{"compound": "baddeleyite-type hafnium oxide", "system": "aluminum on the hafnium site next to an oxygen monovacancy (Al_Hf–V_O), on the O site with 3 Hf neighbours at a mean 2.08 Å, net spin 1 μB at charge 0 and 0 μB at charge -1, in a metastable form at charge -1", "method": "r2SCAN", "remark": "the host also self-traps holes; such energies were too low in their lab check", "vertical emission energy for radiative capture of a hole by the defect in charge state -1 [eV]": 3.07}
{"compound": "amorphous Ga-Zn-O with Ga:Zn = 1:1", "system": "mean spectrum of 64 random O atoms, defect-free, 1 eV broadening, energy scale calibrated to ZnO's measured peak", "method": "r2SCAN with a full core hole", "remark": "such values missed their lab check; a learned potential made the glass", "O K-edge absorption onset at a cross section of 0.25 Mb [eV]": 532.41, "normalized first moment of the O K-edge XAS spectrum over 528–548 eV [eV]": 538.70, "O K-edge absorption peak energy (single peak) [eV]": 534.8}
{"compound": "wurtzite AlN", "space_group": "P63mc", "system": "Sb on N's site, net spin 1 μB at charge +5 and 0 μB at charge +4, in a metastable form at charge +4", "method": "r2SCAN", "remark": "one charge is never the lowest (negative U); the spin is unsure; an unsure charge correction; one vibration describes it poorly; such values missed their lab check", "mean number of phonons emitted (Huang–Rhys factor) on relaxing in charge state +5 from the charge +4 geometry": 47, "ħω_eff, charge state q = +5, along the +5/+4 configuration coordinate [meV]": 21, "mean number of phonons emitted (Huang–Rhys factor) on relaxing in charge state +4 from the charge +5 geometry": 63, "ħω_eff, charge state q = +4, along the +5/+4 configuration coordinate [meV]": 15, "emission FWHM at 0 K for electron capture in charge state +5 [eV]": 0.41}
{"compound": "GaN (gallium nitride)", "system": "sulfur on the nitrogen site next to scandium on the gallium site (S_N–Sc_Ga), charge +1, atom: Ga with 3 N at 1.91 to 1.92 Å and 1 S at 2.25 Å, 2.3 Å from the defect", "method": "r2SCAN", "ground-state Bader charge of Ga [e]": 1.55, "Bader charge difference Δq of Ga (defective minus pristine crystal) [e]": -0.06}
{"compound": "bilayer of GaSe-type Ga2SeTe (Se-Ga-Ga-Te from the bottom) on SnSe2 sliding from AbC AbbA to AbC BccB stacking", "system": "sites lettered from the bottom, anions in capitals, strained to a common lattice", "method": "rev-vdW-DF2", "remark": "not checked against measurements; rough, as the gap is nearly or fully closed; sensitive to the choice of valence shells", "interlayer binding energy (in AbC AbbA stacking) [meV/Å²]": 17.16, "ΔEs per unit cell, starting from AbC AbbA stacking [meV per unit cell]": 26.37, "interlayer sliding barrier per unit area leaving AbC AbbA stacking [meV Å⁻²]": 2.010, "sliding barrier per unit cell out of AbC BccB stacking [meV per unit cell]": 13.25, "peak interlayer shear stress (out of AbC AbbA stacking) [MPa]": 414}
{"compound": "monoclinic gallium oxide", "system": "lithium on the gallium site next to zirconium on the gallium site (Li_Ga–Zr_Ga), charge +1, spin 1, on the Ga site with 4 O at a mean 1.84 Å and the Ga site with 6 O at a mean 2.00 Å, about C1 symmetry, nucleus: O with 3 Ga at 1.86 to 2.00 Å, 4.95 Å from the atom with the most spin", "method": "r2SCAN on HSE06 geometries", "nuclear quadrupole coupling constant of ¹⁷O [MHz]": 3.16, "local spin population from Voronoi analysis [electrons]": 0.151}
{"compound": "gas-phase silylation Ni(acac)2 + SiH2Cl2 → Ni(SiHCl2)(acac) + Hacac", "system": "Hacac: acetylacetone (enol), acac: acetylacetonate", "method": "r2SCAN-D4//ωB97X-D3(BJ)", "remark": "not checked against measurements; the saddle lies below the separated products; a ground state's spin is unsure", "ΔH‡ (298 K, triplet path, vs. separated reactants) [kJ/mol]": 94.1}
{"compound": "bare zinc-blende ZnS(110)", "system": "surface Zn atom (bonded to 3 S, and to Cl of the adsorbate; level with the adsorbate-free surface's top heavy atom) beside reacted SiCl4 (split into Cl3Si (on S and Zn) and Cl (on Zn)), coverage 0.82 per nm²", "method": "r2SCAN+rVV10", "remark": "other products may be lower", "minimum Zn–S bond length [Å]": 2.27, "max. Zn-S bond distance [Å]": 2.34, "bond length between surface Zn and adsorbate Cl [Å]": 2.54}